Calculated properties

Task: estimate the PET-OMat-S (machine-learned potential) result for MgHg4STe4 [Imm2].
Answer: lowest zone-center optical phonon frequency (negative if imaginary) 16.27 1/cm

Q: What does PBEsol+DMFT give for VSe2 [P-6m2]?
A: The calculated E_gap is 0.00 eV.

Q: What does hybrid DFT (HSE06) give for Zr_{Ti} in orthorhombic BaTiO3 (doped with 25% zirconium) (remark: doubtful: the cells may differ in a second way, such as a distortion that only some of them made, so their differences needn't come from the stated change)?
A: The length of lattice vector a is 4.060 angstrom, the length of lattice vector b is 5.735 angstrom and the unit-cell parameter c is 5.749 angstrom.

Q: What does SOGGA give for the (001) surface of Pd8CuGe2 [Immm] (11.5 Å thin film)?
A: The workfunction is 4.97 eV.

Task: estimate the vdW-DF3-opt2 result for the (100) surface of Cu5Sn [Cmmm] (7.6 Å thin film) (remark: doubtful: it includes the strain energy of another functional's geometry).
Answer: E_surf 1.37 J m⁻²

Q: What does vdW-DF-cx give for the (100) surface of Au8Zn2Sn [C2/m] (21.2 Å thin film) (remark: doubtful: it includes the strain energy of another functional's geometry)?
A: The E_surf is 1.73 J m⁻².

Task: estimate the hybrid DFT (HSE06) result for the (010) surface of MgY2HfO6 [P21/c] (5.7 Å film).
Answer: calculated E_gap 4.45 eV

Task: estimate the DFT (r2SCAN) result for W2BC2 [Imm2].
Answer: near-Fermi-level density of states (DOS, window half-width ≈ 0.4 eV) 0.409 states/eV per atom